{"formula": "dissociation of adsorbed BHCl2 into adsorbed BHCl and Cl on Mo(321)", "xc": "harmonic transition-state theory on r2SCAN+rVV10//rev-vdW-DF2", "remark": "the same calculation in rev-vdW-DF2 missed its lab check on barriers", "log10 k_f(200 °C) in s⁻¹": 12.2, "log10 k_f(300 °C) in s⁻¹": 12.4, "log10 k_f(400 °C) in s⁻¹": 12.4, "log10 of the reverse reaction rate per site in s⁻¹ at unit coverages and 300 °C": -1.1, "base-10 logarithm of the reactive sticking coefficient at 300 °C": 0.0}
{"formula": "dissociation of adsorbed CH3C(CH2)C(CH3)CH2O into adsorbed CH3C(CH2)C(CH3)CHO and H on Ru(10-15)", "xc": "harmonic transition-state theory on optB88-vdW//rev-vdW-DF2", "remark": "the same calculation in rev-vdW-DF2 missed its lab check on barriers", "log10 k_f(200 °C) in s⁻¹": 5.9, "log10 k_f(300 °C) in s⁻¹": 7.2, "log10 k_f(400 °C) in s⁻¹": 8.1, "log10 of the reverse reaction rate per site in s⁻¹ at unit coverages and 300 °C": -0.2}
{"formula": "Rh(CH2CHCHCH)* → Rh* + CH2CHCHCH* on the Rh(111) surface", "xc": "harmonic transition-state theory on rev-vdW-DF2", "remark": "this method missed its lab check on barriers", "log10 k_f(200 °C) in s⁻¹": 7.6, "log10 k_f(300 °C) in s⁻¹": 8.6, "log10 k_f(400 °C) in s⁻¹": 9.2, "log10 of the reverse reaction rate per site in s⁻¹ at unit coverages and 300 °C": 10.5}